First-principles data

DFT (r2SCAN) gives Ti5Co4Au in No. 123 a calculated band gap including spin-orbit coupling of 0.00 eV.
DFT (r2SCAN) gives Mg2PdAu5 in No. 55 a calculated band gap including spin-orbit coupling of 0.00 eV.
hybrid DFT (HSE06) predicts that AgBi3O6 in No. 36 has a calculated band gap including spin-orbit coupling of 0.00 eV.
DFT (r2SCAN) gives YNiPdSn in No. 216 a calculated band gap including spin-orbit coupling of 0.00 eV.